compound	space group	system	functional	calculated band gap [eV]
V$_2$TiO$_5$	Cmcm, orthorhombic	(0 0 1)-oriented surface, 4.9 Å thick	DFT-r2SCAN	0.46
Sc$_3$RuGa$_2$Al$_3$	P$\bar{6}$2m, hexagonal	(10$\bar{1}$0)-oriented surface, 11.4 Å thick	HSEsol	0.00